Computed values

Within r2SCAN+U+rVV10, orthorhombic Ni3(AsO4)2 is found to have a density of 5.58 g/cm³ and an energy above competing phases of -20 meV/atom. As measured, Ni3(AsO4)2 (xanthiosite, P21/c) has a density of 5.388 g/cm³ (calculated from X-ray cell).

Within r²SCAN, Ti5N2 in #15 is found to have a volume of 13 Å³/atom.

BaCuSF(112) surface in #129 was studied in r2SCAN+rVV10, where its surface energy equals 0.7 J/m2.

Within r2SCAN+U, KSr23Ni24O72 in Cm (no spin) is found to have an energy of formation of -1.8 eV/atom.